Sr-substituted polar orthorhombic Hf<sub>0.5</sub>Zr<sub>0.5</sub>O<sub>2</sub> with Sr on 3.12% of cation sites and 1.56% of the O sites vacant to compensate it, (111) film at +3% biaxial strain, one quasi-random Zr16Hf15SrO63 cell, uniform polarization reversal with the polar and spacer layers swapping roles | LDA (remark: not checked against measurements) | energy of the switched state relative to the initial state, with the dopant sites unchanged 8.8 meV per formula unit | half of the polarisation reversal 2P_s along the c-axis 43.9 μC/cm²
polar orthorhombic (Pca21) HfO2 with Nd on 6.25% of the cation sites and compensating vacancies on 1.56% of the O sites, (001) film at -2% biaxial strain, one quasi-random Hf30Nd2O63 cell, uniform polarization reversal with oxygen crossing the cation planes, through Pbcm | LDA (remark: not checked against measurements) | energy of the switched state relative to the initial state, with the dopant sites unchanged 3.7 meV per formula unit | half of the polarisation reversal 2P_s along the c-axis 66.4 μC/cm²
HfO<sub>2</sub> in the polar orthorhombic phase (space group Pca2_1, No. 29) with uncompensated V_O on 1.56% of O sites, (001) film at 0% biaxial strain, Hf32O63 cell, uniform polarization reversal with the polar and spacer layers swapping roles | r²SCAN (remark: not checked against measurements) | energy of the switched state relative to the initial state, with the dopant sites unchanged 8.4 meV per formula unit | half of the polarisation reversal 2P_s along the c-axis 52.5 μC/cm²
polar orthorhombic (Pca21) Hf0.5Zr0.5O2 with Zn on 6.25% of the cation sites and W on 6.25% of the cation sites, stress-free, one quasi-random Hf14Zr14Zn2W2O64 cell, uniform polarization reversal with the polar and spacer layers swapping roles | GGA-PBEsol (remark: not checked against measurements) | energy of the switched state relative to the initial state, with the dopant sites unchanged 6.8 meV per formula unit | half of the polarisation reversal 2P_s along the c-axis 53.3 μC/cm²
polar o-ZrO<sub>2</sub> co-doped on the cation sublattice with La (6.25%) and Nb (6.25%), (001) film at +2% biaxial strain, one quasi-random Zr28La2Nb2O64 cell, uniform polarization reversal through the tetragonal structure | r2SCAN+rVV10 (remark: not checked against measurements; the tetragonal structure is no minimum here, so the path may pass by others) | energy of the switched state relative to the initial state, with the dopant sites unchanged -5.8 meV per formula unit | half of the polarisation reversal 2P_s along the c-axis 41.5 μC/cm²
polar orthorhombic (Pca21) Hf0.5Zr0.5O2 with Y on 3.12% of the cation sites and F on 1.56% of the anion sites, stress-free, one quasi-random Zr16Hf15YO63F cell, uniform polarization reversal with the polar and spacer layers swapping roles | r²SCAN (remark: not checked against measurements) | energy of the switched state relative to the initial state, with the dopant sites unchanged 15.4 meV per formula unit | half of the polarisation reversal 2P_s along the c-axis 50.4 μC/cm²
polar orthorhombic (Pca21) ZrO2 with Sc on 6.25% of the cation sites and H on 3.12% of the anion sites, stress-free, one quasi-random Zr30Sc2O62H2 cell, uniform polarization reversal with the polar and spacer layers swapping roles | r²SCAN (remark: not checked against measurements) | energy of the switched state relative to the initial state, with the dopant sites unchanged 19.9 meV per formula unit | half of the polarisation reversal 2P_s along the c-axis 50.1 μC/cm²
polar orthorhombic (Pca21) Hf0.5Zr0.5O2 with Mg on 3.12% of the cation sites and Ta on 6.25% of the cation sites, stress-free, one quasi-random Zr15Hf14Ta2MgO64 cell, uniform polarization reversal with the polar and spacer layers swapping roles | GGA-PBEsol (remark: not checked against measurements) | energy of the switched state relative to the initial state, with the dopant sites unchanged -0.8 meV per formula unit | half of the polarisation reversal 2P_s along the c-axis 54.2 μC/cm²
HfO<sub>2</sub>:(La,H) in the polar Pca2₁ phase, 3.12% cation-site La and 1.56% anion-site H, stress-free, one quasi-random Hf31LaO63H cell, uniform polarization reversal with the polar and spacer layers swapping roles | r²SCAN (remark: not checked against measurements) | energy of the switched state relative to the initial state, with the dopant sites unchanged 15.0 meV per formula unit | half of the polarisation reversal 2P_s along the c-axis 50.1 μC/cm²
In-substituted polar orthorhombic ZrO<sub>2</sub> with In on 6.25% of cation sites and 1.56% of the O sites vacant to compensate it, (111) film at +2% biaxial strain, one quasi-random Zr30In2O63 cell, uniform polarization reversal through the tetragonal structure | r²SCAN (remark: not checked against measurements) | energy of the switched state relative to the initial state, with the dopant sites unchanged -4.1 meV per formula unit | half of the polarisation reversal 2P_s along the c-axis 41.8 μC/cm²
HfO<sub>2</sub>:(Sc,H) in the polar Pca2₁ phase, 6.25% cation-site Sc and 3.12% anion-site H, stress-free, one quasi-random Hf30Sc2O62H2 cell, uniform polarization reversal with the polar and spacer layers swapping roles | LDA (remark: not checked against measurements) | energy of the switched state relative to the initial state, with the dopant sites unchanged 20.1 meV per formula unit | half of the polarisation reversal 2P_s along the c-axis 55.2 μC/cm²
polar o-phase HfO<sub>2</sub> (Pca2_1) doped with La on 6.25% of cation sites, with 1.56% of the O sites vacant for charge compensation and a further 3.12% vacant uncompensated, stress-free, one quasi-random Hf30La2O61 cell, uniform polarization reversal with the polar and spacer layers swapping roles | r2SCAN+rVV10 (remark: not checked against measurements; an electronic state is unsure) | energy of the switched state relative to the initial state, with the dopant sites unchanged 31.2 meV per formula unit | half of the polarisation reversal 2P_s along the c-axis 51.8 μC/cm²
polar orthorhombic (Pca21) Hf0.5Zr0.5O2 with Mg on 6.25% of the cation sites and W on 6.25% of the cation sites, stress-free, one quasi-random Hf14Zr14Mg2W2O64 cell, uniform polarization reversal with the polar and spacer layers swapping roles | LDA (remark: not checked against measurements) | energy of the switched state relative to the initial state, with the dopant sites unchanged 3.6 meV per formula unit | half of the polarisation reversal 2P_s along the c-axis 56.2 μC/cm²
polar orthorhombic (Pca21) HfO2 with Ce on 6.25% of the cation sites, (001) film at +1% biaxial strain, one quasi-random Hf30Ce2O64 cell, uniform polarization reversal through the tetragonal structure | LDA (remark: not checked against measurements; the tetragonal structure is distorted) | energy of the switched state relative to the initial state, with the dopant sites unchanged 3.1 meV per formula unit | half of the polarisation reversal 2P_s along the c-axis 51.2 μC/cm²
polar orthorhombic Hf<sub>0.25</sub>Zr<sub>0.75</sub>O<sub>2</sub> (space group 29) with a cation-site Ti fraction of 6.25%, stress-free, one quasi-random Zr23Hf7Ti2O64 cell, uniform polarization reversal with the polar and spacer layers swapping roles | GGA-PBEsol (remark: not checked against measurements) | energy of the switched state relative to the initial state, with the dopant sites unchanged 0.4 meV per formula unit | half of the polarisation reversal 2P_s along the c-axis 53.8 μC/cm²